First-principles data

With DFT-r2SCAN, we obtain for magnesiocoulsonite (MgV2O4) (+0.8% strain applied along the [001] axis) (remark: not the ground state) a crystal density of 4.273 g cm⁻³, an average nearest-neighbor distance ⟨dNN⟩ of 1.975 Å, a shortest O nearest-neighbour distance of 1.958 Å, a maximum distance from O to its first-shell neighbors of 2.024 Å and an avg. transverse strain εT of -0.360 %. Measurements on unstrained MgV2O4 (spinel, Fd-3m) find a density of 4.246 g/cm³ (X-ray density).

With DFT-r2SCAN, we obtain for CaPb2SnTe4 [P4/mmm] a crystal density of 6.640 g cm⁻³, an average nearest-neighbor distance ⟨dNN⟩ of 3.228 Å, a lattice parameter a of 4.566 Å, a unit-cell edge length c of 13.00 Å and an avg. NN distance at the Ca site (6 neighbors) of 3.237 Å.